Computed values

When an O atom (bonded to 3 In and 1 Zn; 2.72 Å from the defect) at an O vacancy (charge 0; the missing O was bonded to 1 In, 2 Ga and 1 Zn; nearest metals Ga at 1.6 Å, In at 2.1 Å, Ga at 2.2 Å, Zn at 2.5 Å and Ga at 2.9 Å) in low-density a-InGaZnO4 model with ρ = 4.75 g·cm⁻³ is calculated with r²SCAN (remark: such values missed their lab check; a learned potential made the glass), the quadrupole coupling C_Q of ¹⁷O is 1.80 MHz and the field-gradient asymmetry η is 0.68.
We ran r²SCAN on an O atom (bonded to 3 In and 1 Zn; 2.61 Å from the defect) at an O vacancy (charge +2; the missing O was bonded to 2 In and 2 Zn; nearest metals Zn at 2.0 Å, Zn at 2.4 Å, In at 2.4 Å, In at 2.7 Å and Zn at 3.0 Å) in non-crystalline In–Ga–Zn oxide with [In]:[Ga]:[Zn] = 5:1:6 (remark: such values missed their lab check; a learned potential made the glass) and found that its quadrupole coupling C_Q of ¹⁷O is 1.75 MHz and its field-gradient asymmetry η is 0.80.